Within DFT-LDA, an In atom occupying a Zn lattice site in Hf3Pd2CuZn3 (P-62m) (doped with 16.7% indium) is found to have a DOS within ~0.4 eV of EF of 0.582 states/eV per atom.
A Cu atom occupying a Rh lattice site in ZrRhAs (Pnma) (doped with 12.5% copper) was studied in GGA-PBEsol, where its DOS within ~0.4 eV of EF equals 0.396 states/eV per atom.
Within GGA-PBEsol, a neutral Mg antisite on the Ti site in MgTi2Pt2 (P4/mbm) (simulation box of 30 atoms) is found to have a DOS within ~0.4 eV of EF of 0.795 states/eV per atom.
HfTaNbWC4 (Cm) was studied in r²SCAN, where its DOS within ~0.4 eV of EF equals 0.304 states/eV per atom, its GH equals 220.7 GPa, its polycrystalline Young's modulus (Hill) equals 537.7 GPa, its energy relative to the composition-weighted average of HfNb2WC4 and HfTa2WC4 in their Cm forms equals -0.927 meV/atom, its isotropic Poisson ratio (VRH) equals 0.218 and its polycrystalline longitudinal elastic wave velocity vl equals 6.956 km s⁻¹.
A Nb atom occupying a Ta lattice site (site 1 of 2) in Ta4InC2P (P-6m2) (substitution level 1/16) was studied in GGA-PBEsol, where its DOS within ~0.4 eV of EF equals 0.365 states/eV per atom.
Ba2AgIn7 (C222) was studied in r²SCAN, where its DOS within ~0.4 eV of EF equals 0.358 states/eV per atom.
VCr3 (P4/mmm) was studied in SG4, where its DOS within ~0.4 eV of EF equals 0.628 states/eV per atom.
Within HSEsol, a neutral Al vacancy (next to 6 Al, 3 Cr and 3 Ti) in Ti3CrAl2C2 (P3m1) (simulation box of 32 atoms) is found to have a DOS within ~0.4 eV of EF of 0.271 states/eV per atom, a spin polarisation near the Fermi level of 1.65 %, a net spin magnetic moment per cell of 7.786 Bohr magnetons and a largest atomic spin magnetic moment of 2.187 Bohr magnetons.